Task: estimate the PET-MAD-S 1.6 (machine-learned potential) result for a neutral vacancy on the Rh sublattice (V_{Rh}) in Rh₂YLaGe₄ (C2/m) (supercell size: 32 atoms, reference: pure elements).
Answer: defect formation enthalpy ΔHf 2.18 eV

Q: What does hybrid DFT (HSE06) give for a neutral vacancy on the Rh sublattice (V_{Rh}) in AuRh₃La₂ (R-3m) (supercell size: 24 atoms, reference: pure elements) (remark: doubtful: it includes the strain energy of another functional's geometry)?
A: The defect formation enthalpy ΔHf is 2.05 eV.

Q: What does DFT (r2SCAN) give for a neutral vacancy on the Sr sublattice (V_{Sr}) in CrCuSrS₃ (P2₁/m) (supercell size: 24 atoms, reference: pure elements)?
A: The defect formation enthalpy ΔHf is 5.03 eV.

Task: estimate the MACE-MPA-0 (machine-learned potential) result for a neutral vacancy on the Li sublattice (V_{Li}) in ZrLi₂Na₂O₄ (C2/m) (supercell size: 27 atoms, reference: pure elements).
Answer: defect formation enthalpy ΔHf 3.13 eV